Simulation summary

formula, space group, system, functional, result
TiMoPd, P4/nmm, at the lattice parameters of VMoPd, HSE06, calculated band gap Eg 0.00 eV
HfO2, P42/nmc, +3% biaxial strain in the (110) plane, r²SCAN, E(ε) − E(0) 23.88 meV atom⁻¹; mean in-plane stress (negative in compression) 11.20 GPa